Simulation summary

α-PtO2 (space group P-3m1) was studied in hybrid DFT (HSE06), where its calculated minimum direct energy gap equals 3.51 eV.

Ag3NbTe4 (space group P-43m) was studied in r²SCAN+rVV10, where its magnetic moment per atom equals 0.00 μ_B/atom.

Within DFT (r2SCAN), ReMoW2C4 (space group P3m1, trigonal) is found to have a magnetic moment per atom of 0.00 μ_B/atom.

Br|Si3|H at +2.3% strain with 16.5×10¹² holes per cm² was studied in VASP (PBE, rigid bands), where its Stark shift of the band gap equals 37 meV.

Ir3Zn/Ir(111) (ε = +2%, T = 250 °C) was studied in our DFT code (PBE), where its normalized first moment of the d-projected DOS equals -2.00 eV, its E_exch with layer 2 (minimum) equals -0.43 eV, its energy change upon adsorption of CO equals -2.15 eV, its metal–CO stretching frequency for on-top CO equals 514 cm-1 and its stretching frequency ν(C–O) for top-site CO equals 2028 cm-1.

Within DFT (r2SCAN), AcAsO3 (space group P2_1/m, monoclinic) is found to have a formation energy per atom of -2.71 eV atom⁻¹.

Within DFT-PBE, the SnAu5 (11-20) surface (space group R32, rhombohedral) is found to have a surface energy of 0.52 J/m^2.

KBePS4 (space group I-4) was studied in r²SCAN+rVV10, where its average volume per atom equals 22.9 Å³/atom.